First-principles data

Within transition-state theory on r2SCAN+rVV10 (no better than guessing on published processes), the initial uptake of tricarbonyl(trimethylenemethane)ruthenium after the inhibitor butanal (100 Pa; a layer with a one-molecule gap in each cell wherever it stays) on clean Ru(0001) vs. amorphous TiO2 with 4.1 OH/nm² (precursor partial pressure 10 Pa) (remark: this method missed its lab check on sticking probabilities; first steps on ideal surfaces, not a film's selectivity; one patch of a glass that a learned potential made; the limits are for a further step that takes 1 s or no time; this approach missed its lab check on selectivity; uptake on Ru(0001) is rough; uptake on TiO2 is rough) is found to have a lower limit of log_10[R_uptake(Ru(0001))/R_uptake(TiO2)] at 350 °C of 6.6 and an upper bound of log_10(r_Ru(0001)/r_TiO2), r = uptake rate, at 350 °C of 8.4.